Calculated properties

ordered Cd<sub>0.25</sub>Zn<sub>0.75</sub>Se (space group Amm2, #38), F-on-Se substitution (F<sub>Se</sub>), 2b position, fractional coordinates 0.5, 0, 0.86 by hybrid DFT (HSE06) -> transition level above valence band (+1/-1) 1.77 eV, transition level below conduction band (+1/-1) 0.26 eV
RhZnF<sub>6</sub> (01-12) surface (space group R-3, #148), top layer F, then 2 F by DFT (r2SCAN) -> outer atoms move out from slab middle (F) 0.08 Å
B<sub>6</sub>C (0001) surface (space group R-3m, #166), top layer 3 B, then C by DFT (r2SCAN) -> outer atoms move out from slab middle (B) -0.34 Å
Pd3Pb2Se2 (space group R-3m), (01-12) surface, ending in half a plane of PdPb2 over Se by DFT (r2SCAN) -> surface energy 0.71 J/m²
NiP<sub>2</sub>O<sub>6</sub> (11-1) surface (space group C2/c, #15), top layer O, then Ni (out of NiO), O, PO, O, O, O, PO, P (out of PO) and O, from the bulk band edges by r²SCAN+U -> electron affinity 4.39 eV
sinoite (Si<sub>2</sub>ON<sub>2</sub>), Cl-on-N substitution (Cl<sub>N</sub>), growth conditions giving the lowest defect formation energy by r²SCAN with HSE06 band edges -> formation energy with Fermi level in mid gap 5.02 eV
In<sub>3</sub>PO<sub>4</sub> (space group P6<sub>3</sub>, #173), interstitial O (O<sub>i</sub>), growth conditions giving the lowest defect formation energy by r²SCAN with HSE06 band edges (remark: further charges may be stable) -> formation energy with Fermi level in mid gap 1.55 eV
Cd<sub>2</sub>HgTe<sub>2</sub>Se (space group Cmc2<sub>1</sub>, #36), vacant Hg site (Va<sub>Hg</sub>) by r²SCAN+rVV10 with HSE06 band edges -> zero phonon line (hole capture at charge -1) 0.58 eV, relaxation energy (hole capture at charge -1) 0.19 eV, mean phonon energy (hole capture at charge -1) 3 meV, lower bound on the Huang Rhys factor (hole capture at charge -1) 61.2, classical barrier to nonradiative capture (hole capture at charge -1) 0.20 eV, emission peak if radiative (hole capture at charge -1) 0.39 eV